| Formula | Case | Theory | Remark | Initial-state Ga 1s core-level binding energy shift relative to the Ga average in the defect-free film [eV] | Initial-state chemical shift of the Ga 1s XPS binding energy from the same atom's defect-free value [eV] |
|---|---|---|---|---|---|
| am-InGaZnO4 | Ga atom (bonded to 4 O; 3.83 Å from the defect) at interstitial H (charge -1; as H on metal; nearest metals Ga at 1.8 Å, In at 2.0 Å, Ga at 2.9 Å, In at 2.9 Å and In at 3.0 Å) | r2SCAN | not checked against measurements; a learned potential made the glass; usually not the lowest form at this charge; without the cell's charged background, about 0.2 eV higher per unit of positive charge; with the core hole its sign may differ | 0.04 | -0.06 |